Simulation summary

Q: What does GGA-PBEsol give for ordered Al0.75Ga0.25O (C2)?
A: The direction-averaged hole mass mh (harmonic mean) is 1.056 m_e and the median energy of optical excitations is 6.466 eV.

Q: What does r²SCAN give for RuFeP4 (P2/m) (-1% biaxial strain in the (001) plane)?
A: The direction-averaged hole mass mh (harmonic mean) is 0.357 m_e, the elastic strain energy is 4.364 meV/atom and the mean in-plane normal stress in the tension-positive convention is -5.034 GPa.

Task: estimate the LDA result for ordered SrSe0.5Te0.5 (P4/nmm).
Answer: direction-averaged hole mass mh (harmonic mean) 0.520 m_e

Q: What does LDA give for Rb2MnF4 (Fmmm) (remark: doubtful)?
A: The direction-averaged hole mass mh (harmonic mean) is 7.666 m_e.

Task: estimate the LDA result for ordered Sn0.5Ge1.5O3 (R3).
Answer: direction-averaged hole mass mh (harmonic mean) 0.890 m_e

Task: estimate the GGA-PBEsol result for Ga4TiO8 (C2/m).
Answer: direction-averaged hole mass mh (harmonic mean) 3.087 m_e

Task: estimate the vdW-DF-cx result for Cs4F3Br (Pmmm) (remark: doubtful).
Answer: direction-averaged hole mass mh (harmonic mean) 0.959 m_e

Task: estimate the r²SCAN result for C8H2I4O4 (C2/m) (at 4.5 gigapascals).
Answer: direction-averaged hole mass mh (harmonic mean) 0.679 m_e

Q: What does HSE give for ordered Hf0.75Ti0.25O2 (Cmmm) (remark: doubtful)?
A: The direction-averaged hole mass mh (harmonic mean) is 0.674 m_e.

Task: estimate the r²SCAN result for In2GaYN4 (Amm2).
Answer: direction-averaged hole mass mh (harmonic mean) 1.116 m_e

Task: estimate the LDA result for ordered Sc0.5Ga0.5N (P3m1) (remark: doubtful).
Answer: direction-averaged hole mass mh (harmonic mean) 2.134 m_e

Q: What does r²SCAN give for a sheet of BiSb3SeTe5 (+4% uniaxial strain in its plane, at right angles to a shortest lattice vector, other dimensions held)?
A: The direction-averaged hole mass mh (harmonic mean) is 0.408 m_e, the elastic strain energy is 7.692 meV/atom and the uniaxial stress (tension positive) is 1.690 N/m.

Task: estimate the EV93 result for Na2AlH5 (P4/mmm) (+3.6% isotropic strain within the (110) plane).
Answer: direction-averaged hole mass mh (harmonic mean) 1.154 m_e and median energy of optical excitations 7.473 eV

Task: estimate the GGA-PBEsol result for Cs2TlCl5 (I4mm) (+1.5% uniaxial strain along [110], other dimensions held).
Answer: direction-averaged hole mass mh (harmonic mean) 2.045 m_e, elastic strain energy 0.183 meV/atom and uniaxial stress (+ tensile, − compressive) 0.212 GPa

Q: What does rev-vdW-DF2 give for WSSe (P3m1) (-0.75% biaxial strain in the (0001) plane) (remark: doubtful)?
A: The direction-averaged hole mass mh (harmonic mean) is 0.969 m_e.

Q: What does r2SCAN+D3(BJ) give for P2OS2 (C2/m)?
A: The direction-averaged hole mass mh (harmonic mean) is 0.950 m_e.